BaZnGeSe4 [Ama2] by r2SCAN+rVV10 => distance to the next valence band 0.00 eV
KRhHfS3 [P2_1/m] by DFT (r2SCAN) => volume 22.4 Å³/atom
TlC3ON3 [C2/c] by DFT (r2SCAN) => formation energy 0.27 eV/atom
CsCl-type CeHg by DFT (r2SCAN) => mean Bader basin volume (Ce) 24.2 Å³, mean Bader basin volume (Hg) 33.0 Å³